DFT results

crystal, system, functional, remark, Fermi level above the 4H-SiC VBM at which charge states 0 and -1 have equal formation energy [eV]
C_i near the SiO2/4H-SiC(1-100) interface, "1.1 Å into the amorphous SiO2 from interface 1, bonded to 1 C + 1 O at charge +2, bonded to 1 O + 2 Si at charge -2", TASK, one site in one model; includes a wider rearrangement of the stack; the same calculation in HSE06 missed its lab check, 2.28